{"compound": "the product complex of the gas-phase ligand exchange W((CH3)3CN)2(N(CH3)2)2 + BH3 → WH((CH3)3CN)2(N(CH3)2) + BH2N(CH3)2", "system": "singlet", "method": "PBE0-D3(BJ)//ωB97X-D3(BJ)", "remark": "not checked against measurements", "enthalpy minus the summed enthalpies of the isolated reactants, all at 298 K [kJ/mol]": -205.4}
{"compound": "gas-phase dissociative ionization e⁻ + TiEt4 → TiEt3⁺ (rearranged) + C2H5 + 2 e⁻", "method": "r2SCAN-D4//ωB97X-D3(BJ)", "remark": "not checked against measurements", "reaction threshold energy from thermochemistry at 0 K [eV]": 7.75}
{"compound": "clean TiN(100) surface", "system": "surface Ti atom (bonded to 5 N, and to C of the adsorbate; 0.1 Å above the adsorbate-free surface's top heavy atom) beside intact adsorbed HCHO, at a coverage of 0.86/nm²", "method": "r2SCAN on r2SCAN+rVV10 geometries", "ground-state partial charge on Ti from Bader analysis [e]": 1.89, "Bader charge of Ti with the core hole (hole charge included) [e]": 1.52}
{"compound": "amorphous Ga-Zn-O with Ga:Zn = 1:2", "system": "O atom (neighbours Ga at 1.83 Å (which has 3 O), Ga at 1.88 Å (4 O), Zn at 1.96 Å (4 O); 3.01 Å from the defect) at an O vacancy holding one H (charge 0; as H on metal; the missing O was bonded to 2 Ga and 1 Zn; nearest metals Zn at 1.7 Å, Ga at 2.1 Å, Ga at 2.1 Å, Ga at 3.4 Å and Zn at 3.4 Å)", "method": "r2SCAN meta-GGA", "remark": "a learned potential made the glass; it may ionize in a larger cell; this form is never the stable one in HSE06", "l = 0 component of the spin population in the atom's PAW augmentation sphere [electrons]": 0.007, "spin-up minus spin-down p occupancy of the atom's PAW sphere [electrons]": 0.036}
{"compound": "Sn_i in amorphous Ti₄₇N₃₃O₂₀", "system": "largest interstitial voids as initial sites, relaxed, arithmetic mean over sites", "method": "RPBE on r2SCAN geometries", "remark": "the same calculation in r2SCAN missed its lab check; a learned potential made the glass; some hops end in hardly any well; other atoms move most in some hops; single hops understate the barrier to diffusion", "minimum single-hop barrier [eV]": 2.17, "solution energy at the saddle point of the lowest-barrier hop, relative to bulk Sn [eV]": 4.30}
{"compound": "Ta(CH₃)₃Cl₂ + N₂H₄ → Ta(NH₂NH)(CH₃)₃Cl + HCl (gas-phase protonolysis)", "method": "transition-state theory with Eckart tunneling on ωB97M-V//ωB97X-D3(BJ)", "remark": "this method missed its lab check on rates; one step's saddle wasn't found in DFT", "log10 P_rxn (per collision, T = 100 °C, high-pressure limit)": -5.7, "log10 P_rxn (per collision, T = 200 °C, high-pressure limit)": -5.6, "log10 P_rxn (per collision, T = 300 °C, high-pressure limit)": -5.6, "log10 P_rxn (per collision, T = 400 °C, high-pressure limit)": -5.5}
{"compound": "HfZrO₄", "space_group": "Pc, No. 7", "system": "N-for-O substitution complexed with a Si-for-Hf substitution, polar orthorhombic phase, Hf and Zr in alternate (001) planes, charge +2, spin 1/2, on the O site with 2 Hf and 2 Zr at a mean 2.19 Å, about C1 symmetry, nucleus: O with 1 N at 1.36 Å, 1 Zr at 2.15 Å and 1 Hf at 2.24 Å, 1.36 Å from the atom with the most spin", "method": "HSE06 hybrid DFT", "isotropic ¹⁷O hyperfine constant A_iso [MHz]": -23.4, "¹⁷O dipolar hyperfine coupling T (A∥ = a_iso + 2T) [MHz]": -37.3, "nuclear quadrupole coupling constant of ¹⁷O [MHz]": -11.4, "η": 0.29, "Voronoi spin population of the atom [electrons]": 0.205, "local s-channel spin population (PAW-sphere projection) [electrons]": 0.004}
{"compound": "H interstitial near the Si(001) interface with Si₂N₂O", "system": "4.5 Å from interface 2 in a-Si₂N₂O, bonded to 1 N for q = +1 and to 1 N for q = -1", "method": "r2SCAN meta-GGA", "remark": "one site in one model; shallow levels aren't counted; its depth differs with its charge", "Fermi-level-independent charge state within the band gap of Si [e]": 1}
{"compound": "InAlP₂", "space_group": "P4̄m2, No. 115", "system": "Co-for-In substitution, Δμi = 0 for all elements, relative to the elemental phases", "method": "rev-vdW-DF2 with HSE06 band edges", "remark": "not checked against measurements", "defect formation energy E^f for a mid-gap Fermi level [eV]": 1.21, "most stable charge state with the Fermi level at midgap [e]": -1}
{"compound": "HCOOH* decomposition to CHOH* + O* over Ir(111) in the presence of coadsorbed ethylcyclopentadienyl (EtCp) at 1.9 nm⁻²", "system": "surface cell area 1.61 nm²", "method": "r2SCAN+rVV10//rev-vdW-DF2", "remark": "the same calculation in rev-vdW-DF2 missed its lab check on clean surfaces' barriers; it binds differently on the clean surface; the clean surface's cell may differ in width", "change in transition-state energy from the clean surface, with both energies relative to the gas [eV]": -0.01}
{"compound": "bixbyite In2O3", "space_group": "Ia-3", "system": "Ti on In's site next to interstitial O, charge +2, spin 1/2, on the In site with 6 O at a mean 2.19 Å, about C1 symmetry, nucleus: O with 1 O at 1.31 Å, 1 Ti at 2.13 Å and 1 In at 2.27 Å, part of the defect and with the most spin", "method": "r2SCAN on HSE06 geometries", "remark": "the sign means little, as η is near 1", "nuclear quadrupole coupling constant of ¹⁷O [MHz]": -13.3}
{"compound": "reaction Co(EtCp)2* → Co(EtCp)* + (EtCp)* on Si-terminated CoSi2(111) precovered with 8.1 H per nm²", "system": "surface cell area 1.49 nm²", "method": "optB88-vdW//rev-vdW-DF2", "remark": "the same calculation in rev-vdW-DF2 missed its lab check on clean surfaces' barriers; the layer has a lower arrangement that the search missed; any barrier to entering the layer is left out; the saddle is mainly another motion than the bond's breaking", "apparent activation energy relative to the gas-phase reactant [eV]": -0.15}